First-principles data

- Ga-1212 (Sr2YCu2GaO7), (100) surface plane: r²SCAN surface energy 1.15 J/m²
- Co1 Ge4 Mn4 Ni3 (Pm): r²SCAN formation energy -0.28 eV per atom
- B2 Cr1 Ta2(310) (P4/mbm), ISPIN = 1: r²SCAN surface energy 3.93 J/m²
- Ni3 Te4 V1 (P-3m1): r²SCAN largest atomic moment 2.34 μB, magnetisation 0.10 T, size of the spin polarisation at Fermi level 71 %, lead of parallel spins over the best other order 5 meV per magnetic atom